Simulation summary

r2SCAN + spin-orbit coupling gives holes in CaAg2SiTe4 (space group I-42m) a thermoelectric power (TEP) at 300 K with doping of 1e+18 per cubic centimetre of 492 uV/K, a thermoelectric power (TEP) at 300 K with doping of 1e+19 per cubic centimetre of 297 uV/K, a thermoelectric power (TEP) at 300 K with doping of 1e+20 per cubic centimetre of 133 uV/K and a thermoelectric power (TEP) at 300 K with doping of 1e+21 per cubic centimetre of 52 uV/K.
r2SCAN + spin-orbit coupling gives electrons in barium metatantalate (BaTa2O6) (space group Pmma, No. 51) a thermoelectric power (TEP) at 300 K with doping of 1e+18 per cubic centimetre of -547 uV/K, a thermoelectric power (TEP) at 300 K with doping of 1e+19 per cubic centimetre of -349 uV/K, a thermoelectric power (TEP) at 300 K with doping of 1e+20 per cubic centimetre of -162 uV/K and a thermoelectric power (TEP) at 300 K with doping of 1e+21 per cubic centimetre of -32 uV/K.
r2SCAN + spin-orbit coupling predicts that holes in BaP3 (space group P2_1/c, No. 14) has a thermoelectric power (TEP) at 300 K with doping of 1e+18 per cubic centimetre of 636 uV/K, a thermoelectric power (TEP) at 300 K with doping of 1e+19 per cubic centimetre of 440 uV/K, a thermoelectric power (TEP) at 300 K with doping of 1e+20 per cubic centimetre of 253 uV/K and a thermoelectric power (TEP) at 300 K with doping of 1e+21 per cubic centimetre of 96 uV/K.
r2SCAN + spin-orbit coupling predicts that holes in Li2CaTa2O7 (space group Cmcm) (remark: The holes are so heavy that they may hop rather than move in bands, which the calculation assumes) has a thermoelectric power (TEP) at 300 K with doping of 1e+18 per cubic centimetre of 758 uV/K, a thermoelectric power (TEP) at 300 K with doping of 1e+19 per cubic centimetre of 560 uV/K, a thermoelectric power (TEP) at 300 K with doping of 1e+20 per cubic centimetre of 363 uV/K and a thermoelectric power (TEP) at 300 K with doping of 1e+21 per cubic centimetre of 180 uV/K.
r2SCAN + spin-orbit coupling predicts that holes in Ge3Te2Se (space group P3m1) (remark: The undoped crystal's own electrons and holes change the coefficient by 10 μV/K or more up to 10¹⁸ per cm³ at 600 K and up to 10¹⁹ at 900 K, and the second set's often at heavier doping and lower temperature too. Those values, of which some even have their sign reversed, hang on the gap, and on giving electrons and holes the same relaxation time. r2SCAN usually makes a gap too narrow. HSE06 gives these bands a gap of 0.57 eV) has a thermoelectric power (TEP) at 300 K with doping of 1e+18 per cubic centimetre of 443 uV/K, a thermoelectric power (TEP) at 300 K with doping of 1e+19 per cubic centimetre of 251 uV/K, a thermoelectric power (TEP) at 300 K with doping of 1e+20 per cubic centimetre of 98 uV/K and a thermoelectric power (TEP) at 300 K with doping of 1e+21 per cubic centimetre of 40 uV/K.
HSE06 + spin-orbit coupling gives electrons in Mg4TiN4 (space group P-1, No. 2) a thermoelectric power (TEP) at 300 K with doping of 1e+18 per cubic centimetre of -398 uV/K, a thermoelectric power (TEP) at 300 K with doping of 1e+19 per cubic centimetre of -208 uV/K and a thermoelectric power (TEP) at 300 K with doping of 1e+20 per cubic centimetre of -67 uV/K.
HSE06 + spin-orbit coupling predicts that holes in ZnGaAlSe4 (space group I-4, No. 82) has a thermoelectric power (TEP) at 300 K with doping of 1e+18 per cubic centimetre of 530 uV/K, a thermoelectric power (TEP) at 300 K with doping of 1e+19 per cubic centimetre of 339 uV/K, a thermoelectric power (TEP) at 300 K with doping of 1e+20 per cubic centimetre of 177 uV/K and a thermoelectric power (TEP) at 300 K with doping of 1e+21 per cubic centimetre of 69 uV/K.
r2SCAN + spin-orbit coupling predicts that electrons in Ti3SnO8 (space group P2, No. 3) has a thermoelectric power (TEP) at 300 K with doping of 1e+18 per cubic centimetre of -578 uV/K, a thermoelectric power (TEP) at 300 K with doping of 1e+19 per cubic centimetre of -381 uV/K, a thermoelectric power (TEP) at 300 K with doping of 1e+20 per cubic centimetre of -192 uV/K and a thermoelectric power (TEP) at 300 K with doping of 1e+21 per cubic centimetre of -63 uV/K.
HSE06 + spin-orbit coupling predicts that holes in Ga2TaSbO8 (space group Cmmm, No. 65) has a thermoelectric power (TEP) at 300 K with doping of 1e+18 per cubic centimetre of 552 uV/K, a thermoelectric power (TEP) at 300 K with doping of 1e+19 per cubic centimetre of 355 uV/K, a thermoelectric power (TEP) at 300 K with doping of 1e+20 per cubic centimetre of 171 uV/K and a thermoelectric power (TEP) at 300 K with doping of 1e+21 per cubic centimetre of 51 uV/K.
r2SCAN + spin-orbit coupling predicts that holes in lead tellurite (PbTeO3) (space group P4_1, No. 76) has a thermoelectric power (TEP) at 300 K with doping of 1e+18 per cubic centimetre of 711 uV/K, a thermoelectric power (TEP) at 300 K with doping of 1e+19 per cubic centimetre of 513 uV/K, a thermoelectric power (TEP) at 300 K with doping of 1e+20 per cubic centimetre of 318 uV/K and a thermoelectric power (TEP) at 300 K with doping of 1e+21 per cubic centimetre of 146 uV/K.
HSE06 + spin-orbit coupling gives electrons in Zn3BeSe4 (space group P-43m, No. 215) a thermoelectric power (TEP) at 300 K with doping of 1e+18 per cubic centimetre of -263 uV/K, a thermoelectric power (TEP) at 300 K with doping of 1e+19 per cubic centimetre of -100 uV/K and a thermoelectric power (TEP) at 300 K with doping of 1e+20 per cubic centimetre of -26 uV/K.
r2SCAN + spin-orbit coupling gives holes in pyrite-type magnesium ditelluride a thermoelectric power (TEP) at 300 K with doping of 1e+18 per cubic centimetre of 607 uV/K, a thermoelectric power (TEP) at 300 K with doping of 1e+19 per cubic centimetre of 409 uV/K, a thermoelectric power (TEP) at 300 K with doping of 1e+20 per cubic centimetre of 215 uV/K and a thermoelectric power (TEP) at 300 K with doping of 1e+21 per cubic centimetre of 55 uV/K.
r2SCAN + spin-orbit coupling predicts that holes in In3AsTe3 (space group Cm, No. 8) (remark: The undoped crystal's own electrons and holes change the coefficient by 10 μV/K or more up to 10¹⁸ per cm³ at 300 K, up to 10¹⁹ at 600 K and up to 10²⁰ at 900 K, and the second set's often at heavier doping and lower temperature too. Those values, of which some even have their sign reversed, hang on the gap, and on giving electrons and holes the same relaxation time. r2SCAN usually makes a gap too narrow. HSE06 gives these bands a gap of 0.37 eV) has a thermoelectric power (TEP) at 300 K with doping of 1e+18 per cubic centimetre of 128 uV/K, a thermoelectric power (TEP) at 300 K with doping of 1e+19 per cubic centimetre of 260 uV/K, a thermoelectric power (TEP) at 300 K with doping of 1e+20 per cubic centimetre of 124 uV/K and a thermoelectric power (TEP) at 300 K with doping of 1e+21 per cubic centimetre of 24 uV/K.
HSE06 + spin-orbit coupling gives holes in Ba4Zr3TiO12 (space group I4mm) a thermoelectric power (TEP) at 300 K with doping of 1e+18 per cubic centimetre of 717 uV/K, a thermoelectric power (TEP) at 300 K with doping of 1e+19 per cubic centimetre of 519 uV/K, a thermoelectric power (TEP) at 300 K with doping of 1e+20 per cubic centimetre of 326 uV/K and a thermoelectric power (TEP) at 300 K with doping of 1e+21 per cubic centimetre of 152 uV/K.
HSE06 + spin-orbit coupling gives holes in Li3LaBi2 (space group P-3m1, No. 164) a thermoelectric power (TEP) at 300 K with doping of 1e+18 per cubic centimetre of -19 uV/K, a thermoelectric power (TEP) at 300 K with doping of 1e+19 per cubic centimetre of -16 uV/K, a thermoelectric power (TEP) at 300 K with doping of 1e+20 per cubic centimetre of 28 uV/K and a thermoelectric power (TEP) at 300 K with doping of 1e+21 per cubic centimetre of 20 uV/K.
r2SCAN + spin-orbit coupling predicts that holes in BaY2MgO5 (space group Immm, No. 71) has a thermoelectric power (TEP) at 300 K with doping of 1e+18 per cubic centimetre of 750 uV/K, a thermoelectric power (TEP) at 300 K with doping of 1e+19 per cubic centimetre of 552 uV/K, a thermoelectric power (TEP) at 300 K with doping of 1e+20 per cubic centimetre of 354 uV/K and a thermoelectric power (TEP) at 300 K with doping of 1e+21 per cubic centimetre of 160 uV/K.
r2SCAN + spin-orbit coupling gives electrons in Rb3VO(CO3)(O2)2 (space group Cm, No. 8) (remark: The electrons are so heavy that they may hop rather than move in bands, which the calculation assumes) a thermoelectric power (TEP) at 300 K with doping of 1e+18 per cubic centimetre of -727 uV/K, a thermoelectric power (TEP) at 300 K with doping of 1e+19 per cubic centimetre of -529 uV/K, a thermoelectric power (TEP) at 300 K with doping of 1e+20 per cubic centimetre of -331 uV/K and a thermoelectric power (TEP) at 300 K with doping of 1e+21 per cubic centimetre of -137 uV/K.
HSE06 + spin-orbit coupling gives electrons in Ag2ScInO4 (space group P-3m1, No. 164) a thermoelectric power (TEP) at 300 K with doping of 1e+18 per cubic centimetre of -380 uV/K, a thermoelectric power (TEP) at 300 K with doping of 1e+19 per cubic centimetre of -192 uV/K and a thermoelectric power (TEP) at 300 K with doping of 1e+20 per cubic centimetre of -58 uV/K.
HSE06 + spin-orbit coupling gives holes in CsLuCdTe3 (space group Cmcm, No. 63) a thermoelectric power (TEP) at 300 K with doping of 1e+18 per cubic centimetre of 406 uV/K, a thermoelectric power (TEP) at 300 K with doping of 1e+19 per cubic centimetre of 218 uV/K, a thermoelectric power (TEP) at 300 K with doping of 1e+20 per cubic centimetre of 82 uV/K and a thermoelectric power (TEP) at 300 K with doping of 1e+21 per cubic centimetre of 20 uV/K.
HSE06 + spin-orbit coupling predicts that electrons in Ag3P11 (space group Cm, No. 8) has a thermoelectric power (TEP) at 300 K with doping of 1e+18 per cubic centimetre of -556 uV/K, a thermoelectric power (TEP) at 300 K with doping of 1e+19 per cubic centimetre of -359 uV/K, a thermoelectric power (TEP) at 300 K with doping of 1e+20 per cubic centimetre of -177 uV/K and a thermoelectric power (TEP) at 300 K with doping of 1e+21 per cubic centimetre of -48 uV/K.
r2SCAN + spin-orbit coupling gives electrons in zirconium pyrophosphate (ZrP2O7) (space group Pnnm, No. 58) a thermoelectric power (TEP) at 300 K with doping of 1e+18 per cubic centimetre of -487 uV/K, a thermoelectric power (TEP) at 300 K with doping of 1e+19 per cubic centimetre of -292 uV/K, a thermoelectric power (TEP) at 300 K with doping of 1e+20 per cubic centimetre of -121 uV/K and a thermoelectric power (TEP) at 300 K with doping of 1e+21 per cubic centimetre of -64 uV/K.
r2SCAN + spin-orbit coupling predicts that electrons in BiAlO3 (space group R3m) has a thermoelectric power (TEP) at 300 K with doping of 1e+18 per cubic centimetre of -478 uV/K, a thermoelectric power (TEP) at 300 K with doping of 1e+19 per cubic centimetre of -281 uV/K, a thermoelectric power (TEP) at 300 K with doping of 1e+20 per cubic centimetre of -107 uV/K and a thermoelectric power (TEP) at 300 K with doping of 1e+21 per cubic centimetre of -27 uV/K.
HSE06 + spin-orbit coupling predicts that electrons in Sr2TiO4 (space group P21/c) has a thermoelectric power (TEP) at 300 K with doping of 1e+18 per cubic centimetre of -460 uV/K, a thermoelectric power (TEP) at 300 K with doping of 1e+19 per cubic centimetre of -267 uV/K, a thermoelectric power (TEP) at 300 K with doping of 1e+20 per cubic centimetre of -92 uV/K and a thermoelectric power (TEP) at 300 K with doping of 1e+21 per cubic centimetre of -41 uV/K.
HSE gives electrons in antiperovskite Er3AlC a thermoelectric power (TEP) at 300 K with doping of 1e+18 per cubic centimetre of -29 uV/K, a thermoelectric power (TEP) at 300 K with doping of 1e+19 per cubic centimetre of -30 uV/K, a thermoelectric power (TEP) at 300 K with doping of 1e+20 per cubic centimetre of -36 uV/K and a thermoelectric power (TEP) at 300 K with doping of 1e+21 per cubic centimetre of -23 uV/K.